| formula | method | remark | conduction band offset of the second layer with respect to the first layer [eV] |
|---|---|---|---|
| GaAs0.6875P0.3125/Hg0.1875Zn0.375Mg0.4375S0.4375Se0.5625 on GaAs(110) | HSE06 + spin-orbit coupling | this method failed a lab check: barrier for electrons | -0.254 |